Simulation summary

chalcopyrite CuBSe2 by a search for surface states (r2SCAN) => theoretical intrusion of empty surface bands into the bulk gap 0.57 eV, theoretical extent of occupied surface states into the band gap 0.00 eV, theoretical part of the energy gap Eg taken up by surface states 0.57 eV
GaAl3N4 (space group Cm) by a search for surface states (r2SCAN) (remark: may differ on a face or cut of like energy) => theoretical intrusion of empty surface bands into the bulk gap 0.83 eV, theoretical extent of occupied surface states into the band gap 0.35 eV, theoretical part of the energy gap Eg taken up by surface states 1.18 eV
magnesium indium telluride (MgIn2Te4) (space group I-4, tetragonal) by a search for surface states (r2SCAN+rVV10) (remark: may differ on a face or cut of like energy) => theoretical intrusion of empty surface bands into the bulk gap 0.00 eV, theoretical extent of occupied surface states into the band gap 0.51 eV, theoretical part of the energy gap Eg taken up by surface states 0.51 eV
Ga2Si2O7 (space group P21/c, monoclinic) by a search for surface states (r2SCAN) => theoretical intrusion of empty surface bands into the bulk gap 0.08 eV, theoretical extent of occupied surface states into the band gap 0.66 eV, theoretical part of the energy gap Eg taken up by surface states 0.74 eV
Ca3Ga4O9 (space group Cmm2, orthorhombic) by a search for surface states (r2SCAN) (remark: may differ on a face or cut of like energy; a learned potential puts a cut that couldn't be used 0.14 J/m² lower) => theoretical intrusion of empty surface bands into the bulk gap 0.04 eV, theoretical extent of occupied surface states into the band gap 0.87 eV, theoretical part of the energy gap Eg taken up by surface states 0.91 eV
Hg2Cd3SeS4 (space group I-4m2) by a search for surface states (r2SCAN) => theoretical intrusion of empty surface bands into the bulk gap 0.00 eV, theoretical extent of occupied surface states into the band gap 0.00 eV, theoretical part of the energy gap Eg taken up by surface states 0.00 eV
AgCuHgSiSe4 (space group I-4) by a search for surface states (r2SCAN) (remark: a narrow gap among heavy atoms, without spin-orbit coupling) => theoretical intrusion of empty surface bands into the bulk gap 0.00 eV, theoretical extent of occupied surface states into the band gap 0.00 eV, theoretical part of the energy gap Eg taken up by surface states 0.00 eV
hexagonal antiperovskite Ba3SbN (space group P63/mmc, hexagonal) by a search for surface states (r2SCAN) => theoretical intrusion of empty surface bands into the bulk gap 0.06 eV, theoretical extent of occupied surface states into the band gap 0.00 eV, theoretical part of the energy gap Eg taken up by surface states 0.06 eV
ordered ZnSn0.5Ge0.5N2 (space group Pmn21, orthorhombic) by a search for surface states (r2SCAN) => theoretical intrusion of empty surface bands into the bulk gap 0.00 eV, theoretical extent of occupied surface states into the band gap 0.09 eV, theoretical part of the energy gap Eg taken up by surface states 0.09 eV
ZnGeO3 (space group Pnma) by a search for surface states (r2SCAN) (remark: may differ on a face or cut of like energy) => theoretical intrusion of empty surface bands into the bulk gap 0.20 eV, theoretical extent of occupied surface states into the band gap 0.00 eV, theoretical part of the energy gap Eg taken up by surface states 0.20 eV
Ga4SnSb2Te (space group I-42m, tetragonal) by a search for surface states (r2SCAN+rVV10) (remark: may differ on a face or cut of like energy; a narrow gap among heavy atoms, without spin-orbit coupling) => theoretical intrusion of empty surface bands into the bulk gap 0.00 eV, theoretical extent of occupied surface states into the band gap 0.00 eV, theoretical part of the energy gap Eg taken up by surface states 0.00 eV